DFT results

Compound  Space group  System  Theory  Remark  Result
Ni10Sn3  P63/m  In substituting for Sn, 1 in 6  optB88-vdW  -  electronic DOS in a window of about ±0.4 eV centered on the Fermi energy 1.177 states/eV per atom
La4AsTe7  P-4m2  neutral Te interstitial, 24-atom cell  HSE03  doubtful  electronic DOS in a window of about ±0.4 eV centered on the Fermi energy 0.247 states/eV per atom
TiAgCuAl  P4mm, no. 99  neutral Al monovacancy (V$_{\mathrm{Al}}$), supercell size: 32 atoms  vdW-DF-cx  -  electronic DOS in a window of about ±0.4 eV centered on the Fermi energy 0.775 states/eV per atom
Ca$_2$TiNi$_3$As$_4$  C222, no. 21  -  LDA  doubtful: the average over energy may be far from the value at the Fermi level itself, and can even change the other way  electronic DOS in a window of about ±0.4 eV centered on the Fermi energy 0.500 states/eV per atom
trigonal WMoCu2Al8  P312, no. 149  neutral point defect Va_Cu (next to 9 Al and 3 Mo), 36-atom simulation cell  HSE12s+SOC  -  electronic DOS in a window of about ±0.4 eV centered on the Fermi energy 0.431 states/eV per atom
BaGa$_3$Si  I4mm, no. 107  neutral Ga monovacancy (V$_{\mathrm{Ga}}$) (5-fold site), supercell size: 45 atoms  r²SCAN+SOC  -  electronic DOS in a window of about ±0.4 eV centered on the Fermi energy 0.259 states/eV per atom
Cu4GaP10  R3m  Ag substituting for Cu (6-fold site), 1 in 8  r²SCAN  -  electronic DOS in a window of about ±0.4 eV centered on the Fermi energy 0.333 states/eV per atom
Mo$_4$Cr$_3$  Cmmm, no. 65  W-on-Mo substitution (W$_{\mathrm{Mo}}$) (14-fold site), 1/16 substitution  HSE06  -  electronic DOS in a window of about ±0.4 eV centered on the Fermi energy 0.630 states/eV per atom
Mg$_3$Ga  Pmmn, no. 59  Sn-on-Ga substitution (Sn$_{\mathrm{Ga}}$), 1/8 substitution  HLE17  -  electronic DOS in a window of about ±0.4 eV centered on the Fermi energy 0.415 states/eV per atom
Hf$_2$TaNbGe$_2$  Immm, no. 71  -  HSE03  -  electronic DOS in a window of about ±0.4 eV centered on the Fermi energy 0.384 states/eV per atom
Ru$_9$Zn$_7$Sb$_8$  Fm$\bar{3}$m, no. 225  Sn-on-Sb substitution (Sn$_{\mathrm{Sb}}$) (4-fold site), 1/8 substitution  mBEEF  -  electronic DOS in a window of about ±0.4 eV centered on the Fermi energy 0.703 states/eV per atom
Ta6W5Al  C2/m  neutral Ta vacancy (next to 1 Al, 6 Ta and 7 W), 24-atom cell  HISS  -  electronic DOS in a window of about ±0.4 eV centered on the Fermi energy 0.605 states/eV per atom
NbRhP  Pnma, no. 62  neutral P-on-Nb antisite defect (P$_{\mathrm{Nb}}$), supercell size: 24 atoms  r²SCAN  -  electronic DOS in a window of about ±0.4 eV centered on the Fermi energy 0.487 states/eV per atom
ZrReS$_4$  C2/m, no. 12  -  LDA  -  electronic DOS in a window of about ±0.4 eV centered on the Fermi energy 0.443 states/eV per atom
Fe$_3$Ga  Pm$\bar{3}$n, no. 223  Pb-on-Ga substitution (Pb$_{\mathrm{Ga}}$), 1/8 substitution  BEEF-vdW  -  electronic DOS in a window of about ±0.4 eV centered on the Fermi energy 0.683 states/eV per atom; spin polarization P close to the Fermi level -22.88 %; max. atomic spin moment m$_s$ 2.266 μB
Zr2V3W  R-3m  Nb substituting for Zr, 12.5% Nb  MGGAC  -  electronic DOS in a window of about ±0.4 eV centered on the Fermi energy 1.362 states/eV per atom
ScHf$_5$Si$_4$  P4/m, no. 83  neutral Hf monovacancy (V$_{\mathrm{Hf}}$) (6-fold site), supercell size: 40 atoms  GGA-PBEsol  -  electronic DOS in a window of about ±0.4 eV centered on the Fermi energy 0.706 states/eV per atom
Pd$_3$Au$_3$InSb  Pm, no. 6  -  r²SCAN  -  electronic DOS in a window of about ±0.4 eV centered on the Fermi energy 0.390 states/eV per atom; Voigt–Reuss–Hill shear modulus 21.04 GPa; Young's modulus E in the Hill approximation 60.04 GPa; max. Γ phonon freq. (computed cell) 156.2 1/cm; enthalpy of mixing ΔH$_{mix}$ from the P$\bar{6}$m2 end members Pd$_6$InSb and Au$_6$InSb -29.12 meV per atom; Poisson's ratio from the Hill-averaged bulk and shear moduli 0.427
Ba$_3$Sc$_2$HfO$_9$  P$\bar{3}$m1, no. 164  neutral Ba monovacancy (V$_{\mathrm{Ba}}$) (site 1 of 2), supercell size: 30 atoms  GAM  -  electronic DOS in a window of about ±0.4 eV centered on the Fermi energy 0.994 states/eV per atom
Hf$_3$NbAl$_2$  P$\bar{3}$m1, no. 164  -  r²SCAN  -  electronic DOS in a window of about ±0.4 eV centered on the Fermi energy 0.750 states/eV per atom
K2NiBr5  P4/mmm  -  r²SCAN+rVV10  doubtful: the cell's symmetry or starting geometry may have kept it from a lower structure  electronic DOS in a window of about ±0.4 eV centered on the Fermi energy 0.201 states/eV per atom; spin polarization P close to the Fermi level 34.62 %; max. atomic spin moment m$_s$ 0.284 μB
La$_2$Ni$_2$SbP  P$\bar{6}$m2, no. 187  -  WC  -  electronic DOS in a window of about ±0.4 eV centered on the Fermi energy 0.625 states/eV per atom
Pd$_6$Ag$_2$B  Fm$\bar{3}$m, no. 225  -  HSE06  doubtful  electronic DOS in a window of about ±0.4 eV centered on the Fermi energy 0.251 states/eV per atom
Cr2C  R-3m  -  HSE12s  -  electronic DOS in a window of about ±0.4 eV centered on the Fermi energy 0.405 states/eV per atom
CaMg2Cu2  C2/m  -  LDA  -  electronic DOS in a window of about ±0.4 eV centered on the Fermi energy 0.436 states/eV per atom
La$_2$AuZnSi$_2$  P$\bar{6}$m2, no. 187  neutral Au monovacancy (V$_{\mathrm{Au}}$), supercell size: 24 atoms  r²SCAN  -  electronic DOS in a window of about ±0.4 eV centered on the Fermi energy 0.630 states/eV per atom
Ca4Ni3Bi8  P-4m2  neutral Ni vacancy (site 3 of 3), 30-atom cell  HISS  -  electronic DOS in a window of about ±0.4 eV centered on the Fermi energy 0.459 states/eV per atom
HfZr$_3$C$_2$N$_2$  Pmm2, no. 25  -  GGA-PBEsol  -  electronic DOS in a window of about ±0.4 eV centered on the Fermi energy 0.235 states/eV per atom
Nb3SiN  Cmcm  neutral B interstitial, 30-atom cell  r²SCAN+SOC  -  electronic DOS in a window of about ±0.4 eV centered on the Fermi energy 0.445 states/eV per atom
Ni2AuGa  P4/mmm  neutral Au-on-Ni antisite, 32-atom cell  HSE12  -  electronic DOS in a window of about ±0.4 eV centered on the Fermi energy 0.133 states/eV per atom
LaPd$_4$Ga  Cmmm, no. 65  Sn-on-Ga substitution (Sn$_{\mathrm{Ga}}$), 12.5% Sn-doped  GGA-PBEsol  -  electronic DOS in a window of about ±0.4 eV centered on the Fermi energy 0.376 states/eV per atom
TaNbN  P$\bar{3}$m1, no. 164  neutral interstitial H (H$_{\mathrm{i}}$), supercell size: 24 atoms  OFR2  -  electronic DOS in a window of about ±0.4 eV centered on the Fermi energy 0.435 states/eV per atom